Q: What does HSE06 on r2SCAN+rVV10 geometries give for a free-standing (100) film of 2 cation layers cut from non-polar orthorhombic (Pbcn) Hf0.5Zr0.5O2 (indexed on a 4.9 × 5.7 × 5.2 Å cell, Hf and Zr in alternate planes, bare) (remark: not checked against measurements; the film left that phase as it relaxed, and what it became depends on the search)?
A: The surface excess energy per unit area relative to the parent crystal, averaged over both sides is 1.176 J m-2, the ΔE vs. bulk monoclinic (P21/c) is 1172.3 meV per cation and the vacuum-level difference ΔE_vac between the two sides (absolute value) is 0.00 eV.

Task: estimate the PBEsol on r2SCAN+rVV10 geometries result for a free-standing (001) film of 6 cation layers cut from polar orthorhombic (Pca21) ZrO2 (polar axis c, in-plane lattice relaxed, with areas as cut, bare, faces named by its polarization as cut) (remark: not checked against measurements; the film left that phase as it relaxed, and what it became depends on the search).
Answer: surface excess energy per unit area relative to the parent crystal, averaged over both sides 0.861 J m-2, ΔE vs. bulk monoclinic (P21/c) 291.5 meV per cation and vacuum level on the side the polarization points toward minus that on the opposite side 0.01 eV

Task: estimate the r2SCAN on r2SCAN+rVV10 geometries result for a freestanding (101)-oriented HfO₂ thin film 8 cation layers thick, cut from the ferroelectric orthorhombic Pca2_1 phase (polar along c, each face carrying 3 × 2 F in place of 3 O per 36 Å²) (remark: not checked against measurements; includes the effect of the field from its faces' net charge; it may have no barrier to the lower form; only metastable).
Answer: area-normalized excess energy ΔE/2A (average of both faces, relative to the crystal and free HF and H₂O at 0 K) -0.841 J m-2, ΔE vs. bulk m-phase (P21/c) and free HF and H₂O at 0 K -177.1 meV per cation and ΔE_rxn per O exchanged for 2 F (clean-slab reference, HF consumed, H₂O formed, negative if favored) -2.226 eV